When the reaction O-H* + Ta(NMe2)5 → O-Ta(NMe2)4* + HNMe2 (Ta(NMe2)5 = pentakis(dimethylamido)tantalum) at a full inhibitor layer of (dimethylamino)trimethylsilane (bound by SiMe3(NMe2) + H* → SiC3H9* + C2H7N; 0.7 per nm²) on methylated amorphous SiO2 (a model of SiOCH), with 2.8 Si-CH3 and 1.4 OH per nm² (1.45 nm² cell) is calculated with r2SCAN+rVV10 (remark: not checked against measurements; one patch of a glass that a learned potential made; the slab may have a lower form), the ΔE‡ relative to the separated reactants is 0.16 eV, the barrier height measured from the adsorbed state is 0.95 eV, the change in transition-state energy on inhibition, inhibited minus uninhibited, most favourable site on each surface is 1.04 eV, the ΔE, separated reactants → adsorbed products is -1.07 eV and the energy of the separated products relative to the separated reactants is -0.57 eV.